{"formula": "RbAcMnSe₃", "sg": "P2₁/m", "xc": "r²SCAN+rVV10", "mean atomic volume [Å^3/atom]": 34.2}
{"formula": "Li4PtIrO6", "sg": "C2", "xc": "r²SCAN", "mean atomic volume [Å^3/atom]": 9.2}
{"formula": "MnFeNiSi", "sg": "F-43m", "xc": "r²SCAN", "mean atomic volume [Å^3/atom]": 11.2}
{"formula": "Ta6NbGa", "sg": "Pm-3", "xc": "r²SCAN", "mean atomic volume [Å^3/atom]": 17.8}
{"formula": "PdCuAu₂", "sg": "P4/mmm", "xc": "r²SCAN", "mean atomic volume [Å^3/atom]": 15.3}
{"formula": "Li₂Cd₂O₃", "sg": "C2/m", "xc": "r²SCAN", "mean atomic volume [Å^3/atom]": 11.8}
{"formula": "NpVF₆", "sg": "Fm3̄m", "xc": "r²SCAN+U", "mean atomic volume [Å^3/atom]": 19.0}
{"formula": "CoPdPt₂O₆", "sg": "Cmmm", "xc": "r²SCAN+U", "mean atomic volume [Å^3/atom]": 11.1}
{"formula": "CaRuIrSi₂", "sg": "I4̄m2", "xc": "r²SCAN", "mean atomic volume [Å^3/atom]": 16.8}
{"formula": "Ta₃Co₅", "sg": "Cmcm", "xc": "r²SCAN", "mean atomic volume [Å^3/atom]": 13.3}
{"formula": "V₃MoRh₆", "sg": "P2₁/m", "xc": "r²SCAN", "mean atomic volume [Å^3/atom]": 13.7}
{"formula": "GdPdAuSi₂", "sg": "I4̄m2", "xc": "r²SCAN", "mean atomic volume [Å^3/atom]": 17.8}
{"formula": "Sr₃Zn₂Sn₂", "sg": "Immm", "xc": "r²SCAN", "mean atomic volume [Å^3/atom]": 31.0}
{"formula": "GdDyH2Br4", "sg": "P-6m2", "xc": "r²SCAN+rVV10", "mean atomic volume [Å^3/atom]": 22.2}
{"formula": "BaSrGa₂Si₂", "sg": "P6₃/mmc", "xc": "r²SCAN", "mean atomic volume [Å^3/atom]": 25.3}
{"formula": "CaPd₂As₂", "sg": "P4/mmm", "xc": "r²SCAN", "mean atomic volume [Å^3/atom]": 19.2}
{"formula": "CaNi₃ZnC", "sg": "P6/mmm", "xc": "r²SCAN", "mean atomic volume [Å^3/atom]": 12.6}
{"formula": "MoO(P2O7)", "sg": "Pnma", "xc": "r²SCAN", "mean atomic volume [Å^3/atom]": 12.5}
{"formula": "Cs₆Au₃H₂Br", "sg": "C2/m", "xc": "r²SCAN+rVV10", "mean atomic volume [Å^3/atom]": 41.2}
{"formula": "Ta2Mn5AlB2", "sg": "P4/mbm", "xc": "r²SCAN", "mean atomic volume [Å^3/atom]": 11.6}
{"formula": "SrRhGa₄Ge₂", "sg": "P4/mmm", "xc": "r²SCAN", "mean atomic volume [Å^3/atom]": 19.3}
{"formula": "Ca3Cu2In4", "sg": "C2/m", "xc": "r²SCAN", "mean atomic volume [Å^3/atom]": 24.1}
{"formula": "BaTeS₃", "sg": "Pna2₁", "xc": "r²SCAN+rVV10", "mean atomic volume [Å^3/atom]": 28.5}
{"formula": "Sc4GeCSb", "sg": "Cmcm", "xc": "r²SCAN", "mean atomic volume [Å^3/atom]": 20.0}
{"formula": "Sc2TaGe2", "sg": "P4/mbm", "xc": "r²SCAN", "mean atomic volume [Å^3/atom]": 18.6}
{"formula": "K₃NaPo₂", "sg": "Ibam", "xc": "r²SCAN+rVV10", "mean atomic volume [Å^3/atom]": 40.2}
{"formula": "Cs3FeCl5", "sg": "I4/mcm", "xc": "r²SCAN+U+rVV10", "mean atomic volume [Å^3/atom]": 33.5}
{"formula": "CdCo₃P₈O₂₄", "sg": "C2", "xc": "r²SCAN+U", "mean atomic volume [Å^3/atom]": 12.3}
{"formula": "Y₅P₄Se", "sg": "C2/m", "xc": "r²SCAN", "mean atomic volume [Å^3/atom]": 23.1}
{"formula": "C₈H₈CdN₆S₂", "sg": "P2₁/c", "xc": "r²SCAN+rVV10", "mean atomic volume [Å^3/atom]": 11.7}
{"formula": "Ta₅Mn", "sg": "Cmmm", "xc": "r²SCAN", "mean atomic volume [Å^3/atom]": 17.2}
{"formula": "NpI₅", "sg": "P1̄", "xc": "r²SCAN+rVV10", "mean atomic volume [Å^3/atom]": 44.5}